DFT results

GaN, interstitial H atom, charge +1, atom: N with 1 H at 1.01 Å and 3 Ga at 1.95 Å, 1.0 Å from the defect by HSE06 ΔSCF on r²SCAN geometries (remark: such values missed their lab check) => core-level N 1s binding-energy shift (relative to the perfect crystal) 1.33 eV
amorphous Al₂O₃ surface at a coverage of 7.2 OH per nm², N atom (bonded to 2 C and Al, and to Al of the surface) of intact adsorbed Al(NMe2)3, 0.90 nm⁻² coverage by HSE06 ΔSCF on r²SCAN+rVV10 geometries (remark: not checked against measurements; one small patch, and a learned potential made the glass; the surface is metastable, as it has a lower form; at best metastable, as a reacted form is lower; a bond of the surface opens) => core-level N 1s binding-energy shift (relative to N bonded to 2 C and Al in gaseous Al(NMe2)3) 0.48 eV
GaAs, N substituting for As neighboring an interstitial H atom, charge +1, atom: N with 1 H at 1.03 Å and 3 Ga at 2.07 Å, part of the defect by PBEsol ΔSCF on r²SCAN geometries (remark: such values missed their lab check; one k-point can split like atoms by about 0.3 eV; less sure, as charge may have moved towards the hole) => core-level N 1s binding-energy shift (relative to N on As's site at charge 0) 0.70 eV
β-Si₃N₄ (0001) with surface densities of 6.0 nm⁻² for NH₂ and 6.0 nm⁻² for NH, N atom (in C7H13HfN2; bonded to 2 H and Hf; donating an H bond to N) of the adsorbed product of the step N-Hf(C5H5)(NMe2)2* + NH3 → N-Hf(C5H5)(NH2)(NMe2)* + HNMe2 (earlier: HfCp(NMe2)3 binds at N-H and loses NMe2 as HNMe2), 0.67 nm⁻² coverage by r²SCAN ΔSCF on r²SCAN+rVV10 geometries (remark: not checked against measurements; the product may have lower forms) => core-level N 1s binding-energy shift (relative to N bonded to 3 H in gaseous NH3) -4.14 eV, initial-state part of the N 1s shift (relative to N bonded to 3 H in gaseous NH3) -1.25 eV, final-state (screening) part of the N 1s shift (relative to N bonded to 3 H in gaseous NH3) -2.89 eV